{"formula": "yttrium molybdenum boride (YMo3B7)", "sg": "#62", "xc": "r²SCAN", "elastic constant (C44) [GPa]": 210, "elastic constant (C55) [GPa]": 176, "elastic constant (C66) [GPa]": 215}
{"formula": "C8H11N3O4", "sg": "P21", "xc": "r²SCAN+rVV10", "elastic constant (C46) [GPa]": 2.1}
{"formula": "Nb4Zn intermetallic", "sg": "#69", "xc": "r²SCAN", "elastic constant (C44) [GPa]": 51.6, "elastic constant (C55) [GPa]": 60.1, "elastic constant (C66) [GPa]": 44.9}
{"formula": "ordered SnTe0.2Se0.8", "sg": "#12", "xc": "r²SCAN+rVV10", "elastic constant (C44) [GPa]": 27.3, "elastic constant (C55) [GPa]": 39.5, "elastic constant (C66) [GPa]": 57.2, "elastic constant (C15) [GPa]": -8.8, "elastic constant (C25) [GPa]": -17.9, "elastic constant (C35) [GPa]": 25.8}
{"formula": "scandium platinum germanide (ScPtGe)", "sg": "#62", "xc": "r²SCAN", "elastic constant (C44) [GPa]": 70.4, "elastic constant (C55) [GPa]": 56.1, "elastic constant (C66) [GPa]": 34.7}
{"formula": "calcium manganese nitride (CaMnN2)", "sg": "#62", "xc": "r²SCAN", "elastic constant (C44) [GPa]": 60.0, "elastic constant (C55) [GPa]": 40.4, "elastic constant (C66) [GPa]": 53.6}
{"formula": "magnesium iron rhodium boride (Mg2FeRh5B2)", "sg": "#127", "xc": "r²SCAN", "elastic constant (C11) [GPa]": 314, "elastic constant (C12) [GPa]": 142, "elastic constant (C13) [GPa]": 125, "elastic constant (C33) [GPa]": 392, "elastic constant (C44) [GPa]": 98.1, "elastic constant (C66) [GPa]": 96.5}
{"formula": "copper iron vanadium oxide (Cu3Fe4V6O24)", "sg": "#1", "xc": "r²SCAN+U", "elastic constant (C44) [GPa]": 39.3, "elastic constant (C55) [GPa]": 41.3, "elastic constant (C66) [GPa]": 44.4, "elastic constant (C14) [GPa]": -9.5, "elastic constant (C15) [GPa]": -15.8, "elastic constant (C16) [GPa]": -0.5}
{"formula": "VNi6In intermetallic", "sg": "#123", "xc": "r²SCAN", "elastic constant (C11) [GPa]": 294, "elastic constant (C12) [GPa]": 159, "elastic constant (C13) [GPa]": 159, "elastic constant (C33) [GPa]": 284, "elastic constant (C44) [GPa]": 121, "elastic constant (C66) [GPa]": 136}
{"formula": "zinc sulfide (ZnS)", "sg": "#156", "xc": "r²SCAN", "elastic constant (C11) [GPa]": 132, "elastic constant (C12) [GPa]": 57.9, "elastic constant (C13) [GPa]": 45.2, "elastic constant (C33) [GPa]": 147, "elastic constant (C44) [GPa]": 30.8, "elastic constant (C14) [GPa]": -8.0}
{"formula": "Sc8FeSn2", "sg": "Immm", "xc": "r²SCAN", "elastic constant (C11) [GPa]": 136, "elastic constant (C12) [GPa]": 36.9, "elastic constant (C13) [GPa]": 36.7, "elastic constant (C22) [GPa]": 124, "elastic constant (C23) [GPa]": 42.0, "elastic constant (C33) [GPa]": 124}
{"formula": "BaNbO16I5", "sg": "#9", "xc": "r²SCAN", "elastic constant (C11) [GPa]": 45.9, "elastic constant (C12) [GPa]": 21.3, "elastic constant (C13) [GPa]": 21.1, "elastic constant (C22) [GPa]": 57.9, "elastic constant (C23) [GPa]": 26.0, "elastic constant (C33) [GPa]": 52.9}